Sr6SnPbO2 (space group Fm-3m) was studied in PBE+D3(BJ), where its compression modulus equals 48 GPa.
Within PET-MAD-S 1.6 (machine-learned potential), Pb₄SnSe₅ (space group I4/mmm, tetragonal) is found to have a compression modulus of 48 GPa.
AgCu (space group R-3m) was studied in EAM (force field), where its compression modulus equals 114 GPa.
Within DFT (PBEsol), Li₃Cl₂Br (space group I4/mmm, tetragonal) is found to have a compression modulus of 33 GPa.
Within SevenNet-0 (machine-learned potential), CrAu3 (space group Pm-3m) is found to have a compression modulus of 120 GPa.
Al3GaSb2As2 (space group Fmm2) was studied in DFT (PBE), where its compression modulus equals 56 GPa.
Cu₃AgBr₄ (space group P4̄3m, cubic) was studied in PET-MAD-S 1.6 (machine-learned potential), where its compression modulus equals 46 GPa.
Within PET-MAD-S 1.6 (machine-learned potential), TiTa2Si6 (space group C222) is found to have a compression modulus of 155 GPa.
Mg₄Cd₃O₇ (space group C2/m, monoclinic) was studied in SevenNet-l3i5 (machine-learned potential), where its compression modulus equals 139 GPa.
Within PET-OMat-S (machine-learned potential), FeCu (space group P4/mmm, tetragonal) is found to have a compression modulus of 150 GPa.
MnFePdNi₃Pt₂ (space group Amm2, orthorhombic) was studied in MACE-MPA-0 (machine-learned potential), where its compression modulus equals 198 GPa.
H₄MgCdO₄ (space group C2/m, monoclinic) was studied in r2SCAN+rVV10, where its compression modulus equals 58 GPa.
Within r2SCAN meta-GGA, ordered SnS₁.₂₅Te₀.₇₅ (space group R3m, rhombohedral) is found to have a compression modulus of 37 GPa.
Within PET-OMAD-S (machine-learned potential), Li₂Au₅ (space group C2/m, monoclinic) is found to have a compression modulus of 95 GPa.
Nb₂Ti₂C₃N (space group I4/mmm, tetragonal) was studied in MACE-MPA-0 (machine-learned potential), where its compression modulus equals 294 GPa.
Within DFT (PBE), Sr₂F₃Cl (space group R3m, rhombohedral) is found to have a compression modulus of 38 GPa.